Crystal  Case  Theory  Remark  Result
diffusive transport of chlorine along the Σ3[1-10](112) symmetric tilt GB in copper (fcc)  -  RPBE  the same calculation in r2SCAN missed its lab check  energy of the substitutional Cl above the most stable state of Cl there 0.00 eV; energy of the pair of substitutional Cl and a vacancy on Cu sites above the most stable state of Cl there 0.17 eV; energy of the Cl interstitial or interstitialcy above the most stable state of Cl there 0.61 eV
V_In near the Al2O3/In0.5Ga0.5As(110) interface  In0.5Ga0.5As side of interface 2, 7.0 Å in, lower In0.5Ga0.5As (110) face against Al2O3, 4 As first neighbours  TASK  one site in one model; a metastable level in HSE06; the same calculation in HSE06 missed its lab check  transition level above valence band of In0.5Ga0.5As (0/-1) 0.18 eV; transition level above valence band of In0.5Ga0.5As (-1/-2) 0.14 eV
a-Al2O3/β-Ga2O3(-201)  O atom (bonded to 3 Ga at 1.88 to 1.91 Å; 2.7 Å from the defect's centre; 1.0 Å into the β-Ga2O3 from the interface) at interstitial H (charge -1; 1.1 Å into the amorphous Al2O3 from the interface) in a stack  PBEsol ΔSCF on HSE06 geometries  atoms' shifts narrowly missed their lab check; one small model of the interface; the glass has partly ordered  core-level O 1s binding-energy shift (relative to the same atom without the defect) -0.61 eV; initial-state part of the O 1s shift (relative to the same atom without the defect) -0.68 eV; final-state (screening) part of the O 1s shift (relative to the same atom without the defect) 0.07 eV
the gas-phase protolysis Ti(N(CH3)2)4 + HI → Ti(N(CH3)2)3I + HN(CH3)2  -  ωB97X-D3(BJ)  -  Ti-I distance (new bond in the first product) 2.63 Å; Ti-I Mayer bond order (new bond in the first product) 0.97; Hirshfeld charge on the Ti in the first product 0.41 e; H-N distance (new bond in the second product) 1.01 Å; H-N Mayer bond order (new bond in the second product) 0.98
vapor-phase ligand metathesis of SnCl4 with SiF4 giving SnCl3F and SiClF3  -  r²SCAN-D4//ωB97X-D3(BJ)  not checked against measurements  activation enthalpy at 298 K (from separated reactants, singlet path) 114.2 kJ/mol
Ga2SSe2 monolayer, α-In2Se3 structure, sulfur-gallium-selenium-gallium-selenium from the bottom  optimized from a polar initial structure, lower metal tetrahedrally and upper metal octahedrally coordinated  r2SCAN  not checked against measurements  lattice constant 3.725 Å; thickness between its outer atomic planes 6.18 Å; height of the middle anion above the metals' mean 0.356 Å; out-of-plane 2D polarization (positive upward) -10.07 pC/m; electrostatic potential step (vacuum above minus below) -1.138 V
gas-phase transition state leading from NiCl2 and SiHCl3 to the oxidative-addition product NiH(SiCl3)Cl2  triplet channel  ωB97X-D3(BJ)  -  magnitude of the imaginary frequency 291 cm-1; total Hirshfeld charge on the first reactant's atoms -0.17 e; net spin population on the first reactant's atoms 1.32
zinc-blende InP  B_In-H_i pair, charge +1, atom: P with 1 B at 1.96 Å and 3 In at 2.64 to 2.66 Å, 2.0 Å from the defect  PBEsol ΔSCF on r²SCAN geometries  such values missed their lab check, which had only other elements; one k-point can split like atoms by about 0.3 eV  core-level P 2p binding-energy shift (relative to the perfect crystal) 0.66 eV
non-crystalline Si3N4 with surface concentrations [NH2] = 4.3 nm⁻² and [NH] = 4.3 nm⁻²  etch step (*N)2(*NH)SiF + HCl(g) → (*N)(*NH)SiClF + *NH (HCl breaking the Si-N back bond (to *N)), reacting Si: initial d(Si-F) = 1.61 Å, d(Si-N) = 1.70, 1.78, 1.82 Å, 1.78 Å bond broken, 1.16 nm² supercell  HSE06-D3(BJ)//r²SCAN+rVV10  not checked against measurements; its edge-sharing tetrahedra may be unusually reactive; one patch of a glass that a learned potential made; one site of one small amorphous model; the surface is metastable, as it has a lower form  reaction energy (from the separated reactants to the product) -0.97 eV
m-ZrO2(-111) surface without adsorbates  band of the Hf-Cl stretch of Cl bonded to Hf (one mode per cell) at the reacting site after the step HfCl3* → HfCl2* + Cl* (earlier: HfCl4 dissociates at its bond to Cl), lateral cell size 1.3 nm²  r²SCAN+rVV10  the product may have lower forms  mean length of the stretching bonds 2.326 Å; Cartesian force constant between the bond's two atoms (along the bond) 15.2 eV/Å²
CHCC(O)O(ads) on Ir(100)  -  rev-vdW-DF2  -  net Bader charge on the adsorbate -0.87 e; work function change on adsorption (one adsorbate per 1.19 nm²) 0.25 eV; highest harmonic wavenumber of the adsorbate 3004 cm-1
bixbyite Sc2O3  C_i center  r²SCAN with HSE06 band edges  a lower state may be missing; the host's gap may be too narrow  transition level above valence band (-1/-2) 4.33 eV; transition level below conduction band (-1/-2) 1.36 eV